Computed values

- Co6InN3 in P-4m2: DFT-r2SCAN mass density 7.39 g/cc, decomposition energy ΔEd (compound minus competing phases) 361 meV atom⁻¹, E_coh per atom 4.17 eV atom⁻¹, DOS(EF) 0.48 per eV per atom
- scandium molybdenum oxide (ScMoO₂) in P1̄: DFT-r2SCAN mass density 5.83 g/cc, decomposition energy ΔEd (compound minus competing phases) 120 meV atom⁻¹, E_coh per atom 6.52 eV atom⁻¹, DOS(EF) 0.10 per eV per atom